According to PBEsol at r2SCAN's lattice, a B_i center in α-quartz SiO2 (defect charge +3, C2 point symmetry) has a mean B–O distance (defect B to 4 O neighbours) of 1.513 Å.